Simulation summary

[DFT-r2SCAN] MgSi(BO₃)₂ (R-3): mean atoms-in-molecules (AIM) charge on Mg = 1.78 e, mean atoms-in-molecules (AIM) charge on Si = 3.35 e, mean atoms-in-molecules (AIM) charge on B = 2.43 e, mean atoms-in-molecules (AIM) charge on O = -1.67 e